First-principles data

According to r2SCAN, Sc₄IrBi₂ (space group I4/mcm, No. 140) has a plasma frequency of 1.14 eV, a v$_F$,rms of 1.92 ×10⁵ m/s, a ρ$_0$ × λ of 80.0 ×10⁻¹⁶ Ω m², a plasma frequency along the direction where it is lowest of 1.09 eV, a maximum plasma energy ħω_p of 1.23 eV and a product of bulk resistivity and mean free path (ρ$_{0λ}$) along the optimal axis of 63.7 ×10⁻¹⁶ Ω m².
According to r2SCAN, LaAuZn2In (space group I-4m2) has a plasma frequency of 5.07 eV, a v$_F$,rms of 5.49 ×10⁵ m/s, a ρ$_0$ × λ of 11.8 ×10⁻¹⁶ Ω m², a plasma frequency along the direction where it is lowest of 4.68 eV, a maximum plasma energy ħω_p of 5.25 eV and a product of bulk resistivity and mean free path (ρ$_{0λ}$) along the optimal axis of 11.0 ×10⁻¹⁶ Ω m².
According to r2SCAN, Nb2InB (space group P63/mmc) has a plasma frequency of 3.01 eV, a v$_F$,rms of 4.84 ×10⁵ m/s, a ρ$_0$ × λ of 28.4 ×10⁻¹⁶ Ω m², a plasma frequency along the direction where it is lowest of 3.00 eV, a maximum plasma energy ħω_p of 3.03 eV and a product of bulk resistivity and mean free path (ρ$_{0λ}$) along the optimal axis of 28.1 ×10⁻¹⁶ Ω m².
At the r2SCAN level, Sc$_3$ZnC (space group #74) shows a plasma frequency of 2.05 eV, a v$_F$,rms of 1.80 ×10⁵ m/s, a ρ$_0$ × λ of 23.9 ×10⁻¹⁶ Ω m², a plasma frequency along the direction where it is lowest of 1.64 eV, a maximum plasma energy ħω_p of 2.36 eV and a product of bulk resistivity and mean free path (ρ$_{0λ}$) along the optimal axis of 17.3 ×10⁻¹⁶ Ω m².